{"compound": "gaseous GeF3I", "system": "name: trifluoroiodogermane", "method": "B2GP-PLYP-D3(BJ)//ωB97X-D3(BJ)", "remark": "not checked against measurements; probably a little low, as the bonds to iodine come out too short", "vertical electron affinity [eV]": 0.59, "anion vertical detachment energy [eV]": 3.44}
{"compound": "F⁺ elimination from SiF3Cl⁺ in vacuum to yield SiF2Cl", "method": "ωB97M-V//ωB97X-D3(BJ)", "remark": "not checked against measurements", "dissociation energy at 0 K [eV]": 11.77}
{"compound": "CsCl-type RuAl(110) / one sheet of h-BN / CsCl-type RuAl(110) junction", "system": "layers listed bottom up, coincidence at 5:12:5 surface cells, strain ≤ 1.4%, successive twists 5° then 5° between close-packed directions, zigzag direction for the 2D sheet", "method": "PBEsol + Landauer transport", "remark": "the same calculation in r2SCAN missed its lab check on sharp joins of pure metals; an idealized interface; a layer is distorted or partly rebuilt; its magnetic state is unsure", "specific resistance of one spin channel alone (spin up) [fΩ m²]": 10.2, "specific resistance of one spin channel alone (spin down) [fΩ m²]": 10.2}
{"compound": "the reaction Ir(cyclo[CCHCHCHCH])(cod)* → Ir(cod)* + cyclo[CCHCHCHCH]* on Ir(211)", "system": "cod: 1,5-cyclooctadiene", "method": "r²SCAN+rVV10//rev-vdW-DF2", "remark": "this method puts whole depositions too far uphill", "reaction energy (each species adsorbed separately) [eV]": -0.49}